Computed values

r2SCAN run on orthorhombic LiPrGe2 (001) in Pnma, no. 62, terminated by Ge over Pr finished: workfunction = 3.41 eV
r2SCAN run on monoclinic CaCoN3 (11-1) in C2/m, no. 12, terminated by N over N and CaCoN finished: mean in-plane tensile surface stress = -0.2 N/m
r2SCAN with HSE06 band edges run on hexagonal BaTiO3, Ti-site Nb, site 2a at 0 0 0 (remark: further charges may be stable; The perfect crystal gains by a distortion that a defect or a carrier set off in another calculation, so it is probably unstable at 0 K, and these numbers are for the undistorted form) finished: unpaired-spin count for q = +1 = 0.00, unpaired-spin count for q = 0 = 1
r2SCAN with HSE06 band edges run on orthorhombic Bi2W2O9 in Pbcn, no. 60, O-site N, site 8d at 0.09 0.47 0.99 finished: transition level ε(3+/2+) measured from the VBM = 0.85 eV, transition level ε(3+/2+) measured down from the CBM = 2.71 eV
r2SCAN run on tetragonal Sr2CaBN3 (100) in P4/mmm, no. 123, terminated by half a plane of Sr2N over CaBN2, from the bulk band edges (remark: The ionisation energy lies outside the usual range, so it may be wrong) finished: VBM depth below vacuum = 1.38 eV
HSE06 run on Y3WO7 in C2221, (001) surface, ending in 2 O over YW, from the bulk band edges finished: electron affinity (EA) = 3.04 eV
r2SCAN+rVV10 run on rhombohedral RbTmS2 (10-14) in R-3m, no. 166, terminated by S over RbTm, from the bulk band edges (remark: 4f levels left out) finished: electron affinity (EA) = 2.21 eV
HSE06 run on rhombohedral Y3InO6 in R-3, no. 148, native In interstitial finished: transition level ε(2-/3-) measured from the VBM = 4.65 eV, transition level ε(2-/3-) measured down from the CBM = 0.55 eV
r2SCAN with HSE06 band edges run on moskvinite KNa2YSi6O15, Na-site Dy (remark: further charges may be stable; 4f levels left out) finished: transition level ε(2+/0) measured from the VBM = 5.67 eV, transition level ε(2+/0) measured down from the CBM = 1.04 eV
r2SCAN run on BiTa7O19 in P-6c2, neutral Bi vacancy, Bi-rich finished: defect formation energy = 7.06 eV
PBE0 run on baddeleyite-type HfO2, complex of Hf-site Al and Hf-site Zr (remark: the host may rearrange around Al_Hf–Zr_Hf(+1)) finished: transition level ε(1+/0) measured from the VBM = 0.86 eV
r2SCAN with HSE06 band edges run on bixbyite Y2O3, Y-site Cd, site 8a at 0 0 0, in the growth that favours it most finished: ΔEf(q = -1) with the Fermi energy at the VBM = 3.12 eV
r2SCAN+U run on FeVO4·H2O in P-1, (010) surface, ending in H (out of OH) over O, H, O (out of OH) and Fe, from the bulk band edges finished: VBM depth below vacuum = 7.00 eV
r2SCAN+U+rVV10 run on trigonal TiBr2 in P-3m1, no. 164 finished: monolayer thickness t (top to bottom atomic plane) = 3.04 angstrom, layer strain upon isolation from the bulk = 0.0 %, center-to-center distance between adjacent layers in the bulk = 6.21 angstrom, distance of closest approach between atoms of different layers = 3.89 angstrom
r2SCAN run on orthorhombic K2LiAlP2 (011) in Ibam, no. 72, terminated by P over K finished: outward shift δz of outer P atoms with respect to mid-slab = -0.20 angstrom
r2SCAN run on tetragonal YCrO4 in I41/amd, no. 141 finished: formation energy per atom = -2.83 eV per atom
r2SCAN+U run on rhombohedral SrMnF6 (0001) in R-3, no. 148, terminated by half a plane of Sr over 3 F, from the bulk band edges finished: VBM depth below vacuum = 8.96 eV
HSE06 run on HgCdTe (Hg content 25.7%) in F-43m, no. 216, disordered solid solution finished: calculated E_gap with SO coupling = 0.84 eV, calculated band gap bowing parameter = 0.21 eV
r2SCAN run on monoclinic Y2MoO6, neutral Mo vacancy defect, Mo-rich finished: defect formation energy = 12.68 eV
r2SCAN+rVV10 with HSE06 band edges run on tetragonal Ba4TiSb4 in P42/nmc, no. 137, Sb-site O finished: unpaired-spin count for q = +1 = 0.00, unpaired-spin count for q = 0 = 1
r2SCAN with HSE06 band edges run on tetragonal perovskite SrZrO3, O vacancy defect, site 4a at 0 0 0.25 (remark: further charges may be stable; The perfect crystal gains by a distortion that a defect or a carrier set off in another calculation, so it is probably unstable at 0 K, and these numbers are for the undistorted form) finished: emission FWHM at room temperature for hole capture in charge state +1 = 0.69 eV
HSE06 run on rhombohedral K2LiAlH6 in R-3m, no. 166, native K interstitial finished: transition level ε(1+/0) measured from the VBM = 3.59 eV, donor ionization energy (1+/0) = 0.10 eV
r2SCAN run on orthorhombic Hf3TiSb2 (101) in Immm, no. 71, terminated by half a plane of Hf over Ti finished: workfunction = 3.36 eV
DD-RSH-CAM run on tetragonal CaCuN in P42/mmc, no. 131, Ca-site La (remark: further charges may be stable) finished: transition level ε(1+/0) measured from the VBM = 1.88 eV, donor ionization energy (1+/0) = 0.01 eV